DFT results

| Compound | Space group | System | Method | Remark | Result | lab value |
|---|---|---|---|---|---|---|
| monoclinic yttrium scandium nitride YScN2 | C2/m | (010) facet, 5.0 Å film | GGA-PBEsol | - | conduction band minimum below the vacuum level 2.91 eV | - |
| orthorhombic rhodium germanide RhGe | Pnma | (001) facet, 13.0 Å film | GGA-PBE | - | WF 4.46 eV | - |
| tetragonal ordered HgTe0.5S0.5 | P-4m2 | - | Stillinger-Weber (force field) | - | shear modulus (VRH average) 16.48 GPa; E_VRH 44.65 GPa; mixing enthalpy with respect to F-43m HgTe and F-43m HgS 22.96 meV atom⁻¹; ν_VRH 0.354; longitudinal wave speed cL in a polycrystal 3.022 km s⁻¹; isotropic aggregate VS 1.435 km s⁻¹ | - |
| orthorhombic cobalt copper silicide CoCuSi2 | Pmn21 | (010) facet, 10.4 Å film | GGA-PBE | - | surface formation energy 1.70 J m-2 | - |
| wurtzite MgO | P63mc | (10-10) facet, 14.3 Å film | GGA-PBE | - | conduction band minimum below the vacuum level 2.51 eV | MgO (Fm-3m): electron affinity = 1 eV |
| BaSrMgWO6 | F-43m | - | BLYP | - | volume per atom 13.7 Å³/atom | - |
| trigonal cadmium mercury zinc sulfide CdHgZnS3 | P3m1 | - | PET-OMat-S (machine-learned potential) | - | formation enthalpy -0.50 eV/atom | - |
| MoW2O9 | Cmmm | - | PET-OMat-S (machine-learned potential) | - | volume per atom 15.5 Å³/atom | - |
| sulvanite-type Cu3NbS4 | - | - | GGA-PBE | - | electron effective mass m* 1.27 m₀ | - |
| orthorhombic ordered PdGe0.5Si0.5 | Pmn21 | - | GGA-PBEsol | - | formation enthalpy -0.56 eV/atom | - |
| monoclinic Al4As3In2P3 | Cm | - | GGA-PBEsol | - | formation enthalpy -0.40 eV/atom | - |
| trigonal CSi | P3m1 | Sb_Si (site 2 of 5), 1 in 20 | DFT-LDA | doubtful: it includes the strain energy of another functional's geometry | energy of substitution 4.98 eV | - |
| cubic platinum palladium silicide PtPdSi | F-43m | Ge_Si, 1 in 8 | GGA-PBE | - | a-axis length 5.753 Å; average bond length at the dopant site (8 nearest neighbors) 2.536 Å; per-atom volume change ΔV/V0 0.973 % | - |
| B20 RhSi | P213 | (001) facet, 4.7 Å film | r2SCAN meta-GGA | doubtful: it includes the strain energy of another functional's geometry | surface formation energy 1.48 J m-2 | - |
| NbCrN | P4/nmm | (100) surface, 4.5 Å film | r2SCAN meta-GGA | doubtful: it includes the strain energy of another functional's geometry | surface formation energy 3.35 J m-2 | - |
| gamma-CMo | - | (11-20) facet, 8.7 Å film | GGA-PBE | doubtful: it includes the strain energy of another functional's geometry | surface formation energy 3.37 J m-2 | - |